Simulation summary

We ran binary-encounter-Bethe (BEB) theory on Hartree-Fock orbitals with an ωB97M-V threshold on gaseous GaCl2(OPh) (name: dichloro(phenoxo)gallium) (remark: this method missed its lab check) and found that its maximum of the total ionization cross section σ_ion(E) for electron collisions is 21.5 Å².
When gaseous RhMe(CO) (name: carbonyl(methyl)rhodium) is calculated with binary-encounter-Bethe (BEB) theory on G0W0 levels//ωB97X-D3(BJ) (remark: not checked against measurements), the maximum of the total ionization cross section σ_ion(E) for electron collisions is 14.0 Å² and the position of the maximum in the electron ionisation cross-section is 76 eV.
When gaseous Li(OAc) (name: (acetato)lithium) is calculated with binary-encounter-Bethe (BEB) theory on G0W0 levels//ωB97X-D3(BJ) (remark: this method missed its lab check), the maximum of the total ionization cross section σ_ion(E) for electron collisions is 9.93 Å².
We ran binary-encounter-Bethe (BEB) theory on G0W0 levels//ωB97X-D3(BJ) on gaseous InH2(tBu) (name: (tert-butyl)dihydridoindium) (remark: this method missed its lab check) and found that its maximum of the total ionization cross section σ_ion(E) for electron collisions is 17.4 Å².
When gaseous BCl2(OEt) (name: dichloro(ethoxy)borane) is calculated with binary-encounter-Bethe (BEB) theory on G0W0 levels//ωB97X-D3(BJ) (remark: this method missed its lab check), the maximum of the total ionization cross section σ_ion(E) for electron collisions is 15.4 Å².
When gaseous WH2 (name: tungsten dihydride) is calculated with binary-encounter-Bethe (BEB) theory on G0W0 levels//ωB97X-D3(BJ) (remark: not checked against measurements), the maximum of the total ionization cross section σ_ion(E) for electron collisions is 8.04 Å² and the position of the maximum in the electron ionisation cross-section is 57 eV.
We ran binary-encounter-Bethe (BEB) theory on Hartree-Fock orbitals with an ωB97M-V threshold on gaseous InMe(OAc) (name: (acetato)(methyl)indium) (remark: this method missed its lab check) and found that its maximum of the total ionization cross section σ_ion(E) for electron collisions is 13.6 Å².
We ran binary-encounter-Bethe (BEB) theory on G0W0 levels//ωB97X-D3(BJ) on gaseous Ga(NMe2)3 (name: tris(dimethylamido)gallium) (remark: this method missed its lab check) and found that its maximum of the total ionization cross section σ_ion(E) for electron collisions is 29.3 Å².
When gaseous ZnMe(NC4H8) (name: methyl(pyrrolidino)zinc) is calculated with binary-encounter-Bethe (BEB) theory on G0W0 levels//ωB97X-D3(BJ) (remark: this method missed its lab check), the maximum of the total ionization cross section σ_ion(E) for electron collisions is 19.7 Å².
We ran binary-encounter-Bethe (BEB) theory on G0W0 levels//ωB97X-D3(BJ) on gaseous ScCl3 (name: scandium trichloride) (remark: not checked against measurements) and found that its maximum of the total ionization cross section σ_ion(E) for electron collisions is 13.6 Å² and its position of the maximum in the electron ionisation cross-section is 69 eV.
We ran binary-encounter-Bethe (BEB) theory on Hartree-Fock orbitals with an ωB97M-V threshold on gaseous CFClBrI (name: bromochlorofluoroiodomethane) (remark: this method missed its lab check) and found that its maximum of the total ionization cross section σ_ion(E) for electron collisions is 13.8 Å².
When gaseous Fe(dmbd)(CO)3 (name: tricarbonyl(2,3-dimethylbutadiene)iron) is calculated with binary-encounter-Bethe (BEB) theory on Hartree-Fock orbitals with an ωB97M-V threshold (remark: not checked against measurements; its ionization threshold is unsure), the maximum of the total ionization cross section σ_ion(E) for electron collisions is 24.0 Å² and the position of the maximum in the electron ionisation cross-section is 89 eV.
We ran binary-encounter-Bethe (BEB) theory on G0W0 levels//ωB97X-D3(BJ) on gaseous CoI3 (name: cobalt triiodide) (remark: not checked against measurements) and found that its maximum of the total ionization cross section σ_ion(E) for electron collisions is 19.2 Å² and its position of the maximum in the electron ionisation cross-section is 59 eV.
When gaseous ZnMe2(SMe2) (name: (dimethyl sulfide)dimethylzinc) is calculated with binary-encounter-Bethe (BEB) theory on Hartree-Fock orbitals with an ωB97M-V threshold (remark: this method missed its lab check), the maximum of the total ionization cross section σ_ion(E) for electron collisions is 18.5 Å².
We ran binary-encounter-Bethe (BEB) theory on G0W0 levels//ωB97X-D3(BJ) on gaseous AlEt2Cl (name: chlorodiethylaluminium) (remark: this method missed its lab check) and found that its maximum of the total ionization cross section σ_ion(E) for electron collisions is 18.9 Å².
We ran binary-encounter-Bethe (BEB) theory on G0W0 levels//ωB97X-D3(BJ) on gaseous RuBr2 (name: ruthenium dibromide) (remark: not checked against measurements) and found that its maximum of the total ionization cross section σ_ion(E) for electron collisions is 14.2 Å² and its position of the maximum in the electron ionisation cross-section is 64 eV.
We ran binary-encounter-Bethe (BEB) theory on G0W0 levels//ωB97X-D3(BJ) on gaseous Ru(CNMe) (name: (methyl isocyanide)ruthenium) (remark: not checked against measurements) and found that its maximum of the total ionization cross section σ_ion(E) for electron collisions is 17.2 Å² and its position of the maximum in the electron ionisation cross-section is 66 eV.
We ran binary-encounter-Bethe (BEB) theory on G0W0 levels//ωB97X-D3(BJ) on gaseous ZnH(hmds) (name: (bis(trimethylsilyl)amido)hydridozinc) (remark: this method missed its lab check) and found that its maximum of the total ionization cross section σ_ion(E) for electron collisions is 31.2 Å².
We ran binary-encounter-Bethe (BEB) theory on G0W0 levels//ωB97X-D3(BJ) on gaseous SnMe2(NMe2) (name: (dimethylamido)dimethyltin) (remark: this method missed its lab check) and found that its maximum of the total ionization cross section σ_ion(E) for electron collisions is 20.1 Å².
When gaseous AlCl(OtBu) (name: (tert-butoxo)chloroaluminium) is calculated with binary-encounter-Bethe (BEB) theory on Hartree-Fock orbitals with an ωB97M-V threshold (remark: this method missed its lab check), the maximum of the total ionization cross section σ_ion(E) for electron collisions is 17.5 Å².
We ran binary-encounter-Bethe (BEB) theory on Hartree-Fock orbitals with an ωB97M-V threshold on gaseous Te(tBu)2 (name: bis(tert-butyl)tellurium) (remark: this method missed its lab check) and found that its maximum of the total ionization cross section σ_ion(E) for electron collisions is 26.7 Å².
When gaseous GaMe2Ph (name: dimethyl(phenyl)gallium) is calculated with binary-encounter-Bethe (BEB) theory on G0W0 levels//ωB97X-D3(BJ) (remark: this method missed its lab check), the maximum of the total ionization cross section σ_ion(E) for electron collisions is 24.1 Å².
When gaseous BF2(OH2) (name: aquadifluoroboron) is calculated with binary-encounter-Bethe (BEB) theory on Hartree-Fock orbitals with an ωB97M-V threshold (remark: this method missed its lab check), the maximum of the total ionization cross section σ_ion(E) for electron collisions is 5.83 Å².
We ran binary-encounter-Bethe (BEB) theory on Hartree-Fock orbitals with an ωB97M-V threshold on gaseous InMe(iPr) (name: isopropyl(methyl)indium) (remark: this method missed its lab check) and found that its maximum of the total ionization cross section σ_ion(E) for electron collisions is 15.9 Å².
When gaseous ClF (name: chlorine monofluoride) is calculated with binary-encounter-Bethe (BEB) theory on G0W0 levels//ωB97X-D3(BJ) (remark: this method missed its lab check), the maximum of the total ionization cross section σ_ion(E) for electron collisions is 4.28 Å².
We ran binary-encounter-Bethe (BEB) theory on G0W0 levels//ωB97X-D3(BJ) on gaseous Cu(nacnac)(C2H4) (name: (N,N'-dimethyl-2,4-pentanediiminato)(ethylene)copper) (remark: not checked against measurements) and found that its maximum of the total ionization cross section σ_ion(E) for electron collisions is 33.1 Å² and its position of the maximum in the electron ionisation cross-section is 80 eV.